Calculated properties

We ran HISS on a-In-Ga-Mg-O (In:Ga:Mg = 1:1:1) containing an H_i defect (remark: a learned potential made the glass; not checked against measurements) and found that its standard deviation over sites of the transition level (+1/-1, counting only the hydride at -1) is 0.18 eV.
When cyclo[C(CHO)CHCHCHCH]* → cyclo[C(CO)CHCHCHCH]* + H* on Ir(100) is calculated with optB88-vdW//rev-vdW-DF2 (remark: not checked against measurements), the reaction energy (each species adsorbed separately) is -0.16 eV.
We ran DFT (r2SCAN) on ZnO (P63mc) (wurtzite structure, in compression along [2-1-10], other stresses relaxed) (remark: past the first instability in r2SCAN) and found that its strain energy (at 14% compressive strain) is 107.6 meV/atom, its strain energy (at 16% compressive strain) is 147.5 meV/atom, its strain energy (at 18% compressive strain) is 196.8 meV/atom, its strain energy (at 20% compressive strain) is 257.5 meV/atom, its strain energy (at 22% compressive strain) is 331.8 meV/atom and its strain energy (at 24% compressive strain) is 422.6 meV/atom.
We ran PBE0-D3(BJ)/SMD//B3LYP-D4 on the wet-etch step in which aqueous NH2O⁻ breaks the Ge-Si bond of the SiGe cluster model GeH(SiH3)2-SiH3 (direct mechanism with no adduct intermediate, 3 additional explicit waters, etchant concentration 1 mol/L) (remark: this method missed its lab check; ωB97M-V's barriers for Ge and SiGe are far above those from measured etch rates) and found that its Gibbs energy barrier at 25 °C (largest rise from the reactants or any minimum reached first) is 142.2 kJ/mol and its log10 of the Eyring rate per bond in s⁻¹ (25 °C, 1 mol/L of etchant) is -12.1.
When Li_Zn–In_Zn in cubic zinc selenide (charge 0, Cs symmetry, local vibrational mode: the 2nd highest of 3) is calculated with HSE06 at r2SCAN's lattice, the harmonic wavenumber (64-site cell, one k-point) is 408 cm-1.
When F⁻-induced W–O bond scission in the WO3 model cluster WO2(OH)-OWO2OH in water (3 additional explicit waters, etchant concentration 1 mol/L, via initial coordination of the entering group to the metal) is calculated with ωB97M-V/C-PCM//B3LYP-D4 (remark: this method missed its lab check; no saddle was found, so a constrained structure stands in for it; includes the metal's uptake of water; the metal may hold too few waters; forms with a further bridge, which can be much lower, were left out), the Gibbs energy of the second transition state relative to the separated reactants (W-O breaks, 25 °C) is -92.9 kJ/mol.
We ran PBEsol on HSE06 geometries on the Au_Ga defect in monoclinic gallium oxide (charge +1, spin 1/2, on the Ga site with 6 O at a mean 2.00 Å, about C1 symmetry, nucleus: Au with 6 O at 1.99 to 2.25 Å, part of the defect and with the most spin) (remark: transition-metal guests' couplings missed their lab check; the orbital term is left out, and may be large) and found that its isotropic ¹⁹⁷Au hyperfine coupling a is -31.0 MHz and its axial ¹⁹⁷Au hyperfine coupling b (A∥ = a + 2b) is 17.3 MHz.
When hydroxylated hexagonal La2O3(0001) (rearranged, surface OH) with 3.3 HF/nm² adsorbed (surface area of 1.20 nm² per cell) is calculated with r2SCAN+rVV10 (remark: a rebuilt layer, which a real surface needn't reach; from a provisional projection), the mean F-La ICOHP (added F bonded to 3 La, with at least one of those over 0.6 Å above it) is -2.57 eV and the mean F-La bond order ICOBI (added F bonded to 3 La, with at least one of those over 0.6 Å above it) is 0.28.